## amorphous InGaZnO4 (cooled at 3 K/ps), O atom (bonded to 2 Ga and 1 Zn; 2.48 Å from the defect) at an O vacancy holding two H (charge 0; as two H on metals; the missing O was bonded to 3 Ga; nearest metals Ga at 1.6 Å, Ga at 2.1 Å, Ga at 2.8 Å, Ga at 2.9 Å and Zn at 3.3 Å)
r2SCAN results
remark: not checked against measurements; a learned potential made the glass; includes a lasting rearrangement of the glass; with the core hole its sign may differ
O 1s binding energy shift without final-state effects, relative to the O average in the defect-free film: -0.04 eV
initial-state O 1s core-level binding energy shift relative to the same atom in the defect-free structure: -0.28 eV